Computed values

Formula, Space group, Method, Percentage of the positive CTE contribution offset by negative-Grüneisen modes at room temperature (r2SCAN) [%]
Cs3VTe4, Pnma, r²SCAN+rVV10, 0.00
CsAsS3, C2/m, r²SCAN+rVV10, 1